We ran DFT (r2SCAN) on NdPdSn (space group #62) and found that its closest Pd–Sn contact distance is 2.72 Å and its closest Nd–Pd contact distance is 3.16 Å. We ran DFT (r2SCAN) on SrFe2OSe2 (space group Pmmn) and found that its closest Fe–O contact distance is 1.88 Å, its closest Fe–Se contact distance is 2.42 Å and its closest Sr–O contact distance is 2.51 Å. We ran DFT (r2SCAN) on ScZr4N5 (space group I4/m) and found that its closest Sc–N contact distance is 2.26 Å and its closest Zr–N contact distance is 2.27 Å. When HgGa₂Se₂ (space group #166) is calculated with r2SCAN+rVV10, the shortest Ga–Ga bond length is 2.42 Å, the closest Ga–Se contact distance is 2.45 Å and the shortest Hg–Hg bond length is 3.74 Å. We ran r2SCAN+rVV10 on MnSbTe₄ (space group #12) and found that its closest Mn–Te contact distance is 2.76 Å and its closest Sb–Te contact distance is 2.99 Å. When MnNb3Se6 (space group P6322) is calculated with DFT (r2SCAN), the closest Nb–Se contact distance is 2.60 Å and the closest Mn–Se contact distance is 2.63 Å. We ran r2SCAN+rVV10 on molybdenum sulfide selenide (space group #164) and found that its closest Mo–S contact distance is 2.41 Å and its closest Mo–Se contact distance is 2.52 Å. When CuSb6O8(SO4)2 (space group P-1) is calculated with r2SCAN+rVV10, the closest O–S contact distance is 1.46 Å, the closest Cu–O contact distance is 1.94 Å and the closest Sb–O contact distance is 2.00 Å. We ran r2SCAN+rVV10 on Ba₄PtCu (space group #10) and found that its closest Ba–Pt contact distance is 3.09 Å and its closest Ba–Cu contact distance is 3.19 Å. When Mg₂Mo₃O₈ (space group #186) is calculated with DFT (r2SCAN), the closest Mg–O contact distance is 1.89 Å and the closest Mo–O contact distance is 2.00 Å. When double perovskite NiMnSc₂O₆ is calculated with r2SCAN+U, the closest Mn–O contact distance is 1.88 Å, the closest Ni–O contact distance is 2.01 Å and the closest Sc–O contact distance is 2.07 Å. When Ta₂Mo₂O₁₁ (space group #166) is calculated with r2SCAN+rVV10, the closest Mo–O contact distance is 1.70 Å and the closest Ta–O contact distance is 1.91 Å. When MnScO₃ (space group #185) is calculated with r2SCAN+U, the closest Mn–O contact distance is 1.88 Å and the closest Sc–O contact distance is 2.13 Å. When orthorhombic scandium molybdate is calculated with DFT (r2SCAN), the closest Mo–O contact distance is 1.76 Å and the closest Sc–O contact distance is 2.07 Å. We ran r2SCAN+rVV10 on Fe₂Ga₂S₅ (space group #194) and found that its closest Ga–S contact distance is 2.20 Å and its closest Fe–S contact distance is 2.47 Å. When Sc3Te4 (space group C2/m) is calculated with r2SCAN+rVV10, the closest Sc–Te contact distance is 2.88 Å.